Simulation summary

When the reaction OctPO3H2 → C8H18O3P* + H* (by O-H scission, opening one of the surface's Si-O bonds; OctPO3H2 = octylphosphonic acid) on amorphous SiO2 surface with an OH density of 4.1 nm⁻² (supercell area of 2.90 nm²) is calculated with r2SCAN+rVV10 (remark: one patch of a glass that a learned potential made; the slab has a lower form), the H–O bond length of the newly formed bond in the product is 0.97 Å and the O–Si bond length of the newly formed bond in the product is 1.63 Å.